1. AgMnInSe3 in P1: r2SCAN mean electron mass 0.15 electron masses